Simulation summary

Y replacing Hf paired with the O vacancy in monoclinic HfO<sub>2</sub> (on the O site with 3 Hf neighbours at a mean 2.08 Å, net spin 0 μB at charge +1 and 1 μB at charge 0, in a metastable form at charge 0) was studied in DD-r2SCAN, where its ΔQ (+1/0) equals 3.42 amu^½ Å and its largest atom displacement on changing charge state, +1/0 equals 0.28 Å.

Ag at an interstitial site in sapphire (Al<sub>2</sub>O<sub>3</sub>) (net spin 1 μB at charge 0 and 0 μB at charge -1, in a metastable form at charge 0) was studied in hybrid DFT (HSE06) (remark: one charge is never the lowest (negative U)), where its ΔQ (0/-1) equals 4.40 amu^½ Å and its largest atom displacement on changing charge state, 0/-1 equals 0.61 Å.

Within hybrid DFT (HSE06), Zn_Al defect near the interface between amorphous Al<sub>2</sub>O<sub>3</sub> and the amorphous InGa<sub>3</sub>Zn<sub>2</sub>O<sub>8</sub> beneath it (0.2 Å into the amorphous InGa3Zn2O8 from interface 1, at a site bonded to 5 O) (remark: one site in one model; involves a charge at which the stack's own anions bond to each other; this method missed its lab check; includes rebonding) is found to have a ΔQ (+1/-1) of 10.4 amu^½ Å.

S replacing C paired with N at an interstitial site in 4H-SiC (on the hexagonal site of C, net spin 0 μB at charge +1 and 1 μB at charge 0, in a metastable form at charge 0) was studied in hybrid DFT (HSE06) (remark: one charge is never the lowest (negative U)), where its ΔQ (+1/0) equals 1.22 amu^½ Å and its largest atom displacement on changing charge state, +1/0 equals 0.19 Å.

Within hybrid DFT (HSE06), Mg replacing Hf paired with the O vacancy in ordered Hf<sub>0.5</sub>Zr<sub>0.5</sub>O<sub>2</sub> (space group Pc, No. 7) (on the O site with 2 Hf + 2 Zr neighbours at a mean 2.19 Å, net spin 1 μB at charge -1 and 0 μB at charge -2, in a metastable form at charge -1) is found to have a ΔQ (-1/-2) of 2.42 amu^½ Å and a largest atom displacement on changing charge state, -1/-2 of 0.11 Å.

Within hybrid DFT (HSE06), C on O's site next to a vacancy of O in β-Ga2O3 (space group C2/m) (on the O site with 3 Ga neighbours at a mean 1.91 Å and the O site with 4 Ga neighbours at a mean 2.01 Å, net spin 0 μB at charge +2 and 1 μB at charge +1, in a metastable form at charge +2) (remark: one charge is never the lowest (negative U)) is found to have a ΔQ (+2/+1) of 1.85 amu^½ Å and a largest atom displacement on changing charge state, +2/+1 of 0.12 Å.

The O vacancy in tetragonal GeO<sub>2</sub> (net spin 1 μB at charge +1 and 0 μB at charge 0) was studied in HISS (remark: one charge is never the lowest (negative U)), where its ΔQ (+1/0) equals 2.86 amu^½ Å and its largest atom displacement on changing charge state, +1/0 equals 0.24 Å.

Li replacing Zn paired with Sn replacing Ga in monoclinic ZnGaInO<sub>4</sub> (space group P2/m, No. 10) (with its cations ordered, net spin 1 μB at charge +1 and 0 μB at charge 0) was studied in DD-r2SCAN, where its ΔQ (+1/0) equals 3.08 amu^½ Å and its largest atom displacement on changing charge state, +1/0 equals 0.18 Å.